Computed values

BiSbS3 in Cm, nanosheet, 1L by MACE-MPA-0+D3(BJ) (machine-learned potential) -> cleavage energy 0.3 J m-2
NbCo3(0001) surface in P6_3/mmc, thickness t = 6.2 Å by DFT-PBE -> average nearest-neighbour interatomic distance 2.491 Å, separation of the film's two opposite outermost atomic planes 4.062 Å, minimum interatomic distance 2.444 Å
Ruddlesden–Popper cesium tetrachlorocadmate(100) surface in I4/mmm, thickness t = 5.4 Å by PET-OMat-S (machine-learned potential) -> surface energy γ 0.1 J m-2
scheelite-type zirconium silicate(101) surface, thickness t = 12.9 Å by HSE06@PBE -> ionization potential (IP) 7.2 eV
arsenic, (11-20)-oriented film, approx. thickness 10 Å, Sb instead of the outermost As by r2SCAN+rVV10 -> ionization potential (IP) 4.0 eV
CdZnSn2O6 in R3, neutral Cd vacancy, 40-atom cell by DFT-PBE -> total spin magnetic moment of the cell 2 Bohr magnetons, largest on-site spin moment 0.198 Bohr magnetons
Sr2TiSnO6(100) surface in I4/m, thickness t = 11.3 Å by PBE0 -> calculated electronic band gap 4.9 eV
Bi3SbTe6 in Cm, nanosheet, 1L by PBE0@PBE -> calculated electronic band gap 2.0 eV
rock-salt yttrium nitride(110) surface in Fm-3m, thickness t = 5.1 Å by DFT (LDA) (remark: doubtful: it includes the strain energy of another functional's geometry) -> surface energy γ 2.8 J m-2
roquesite (copper indium sulfide), (110) surface plane, thickness t = 5.9 Å by DFT-PBE -> surface energy γ 0.4 J m-2
InGaN2 in Pmn21 by PET-OMat-S (machine-learned potential) -> G_VRH 76.00 GPa, VRH-averaged elastic modulus E 192.6 GPa
orthorhombic platinum silicide in Pnma by rev-vdW-DF2 -> density of electronic states g(E) within roughly 0.2 eV on either side of the Fermi level 0.231 states/eV per atom